DFT results

r2SCAN gives a Ga atom (bonded to 4 O; 2.85 Å from the defect) at an O vacancy holding one H (charge +1; as H on metal; the missing O was bonded to 1 In and 2 Zn; nearest metals Zn at 2.0 Å, In at 2.1 Å, Zn at 2.3 Å, Ga at 2.8 Å and Ga at 3.0 Å) in amorphous InGaZnO4 (remark: not checked against measurements; a learned potential made the glass; without the cell's charged background, about 0.2 eV higher per unit of positive charge; with the core hole its sign may differ) an initial-state Ga 1s binding-energy shift (relative to its element's mean in the defect-free film) of 0.12 eV and an initial-state Ga 1s binding-energy shift (relative to the same atom without the defect) of 0.11 eV.